formula  symmetry  system  theory  mean distance to the nearest neighbour [Å]  distance between the film's outermost nuclei [Å]  shortest distance between two atoms [Å]
GaAl₄As₄Sb(112̄0) slab  R3m  d_slab = 8.3 Å  PBE  2.486  7.381  2.447